Calculated properties

At the LAK ΔSCF on r²SCAN geometries level, a Ga atom (with a share of the trapped electrons; neighbours O at 1.91, 1.93 and 1.94 Å; nearest metal Zn at 2.57 Å; 1.86 Å from the defect) at an O vacancy (charge 0; the missing O was bonded to 1 In, 2 Ga and 1 Zn; nearest metals Zn at 1.7 Å, Ga at 1.8 Å, Ga at 1.9 Å, In at 2.5 Å and Zn at 3.7 Å) in low-density a-InGaZnO4 model with ρ = 5.24 g·cm⁻³ (remark: not checked against measurements; a learned potential made the glass) shows a Ga 2p core-level shift (CLS) from the mean Ga binding energy in the pristine film of -0.42 eV.